Calculated properties

[r2SCAN meta-GGA] CuAlSeS [Cc] (remark: signs depend on the cell's orientation): EO coefficient r53 = 0.44 pm/V, EO coefficient r51 = 0.42 pm/V, EO coefficient r42 = -0.40 pm/V, EO coefficient r62 = 0.31 pm/V, EO coefficient r13 = 0.28 pm/V, EO coefficient r23 = -0.26 pm/V